cristobalite-like GeSe2 in I-42d, Ba on Ge's site by r2SCAN+rVV10 (remark: this charge state isn't settled) → shortest Ba–Se separation, defect charge +2 3.20 Å, magnitude of the Ba displacement from its lattice site for defect charge +2 2.18 Å, shortest Ba–Se separation, defect charge +1 3.08 Å, magnitude of the Ba displacement from its lattice site for defect charge +1 2.76 Å, shortest Ba–Se separation, defect charge 0 3.00 Å, magnitude of the Ba displacement from its lattice site for defect charge 0 3.10 Å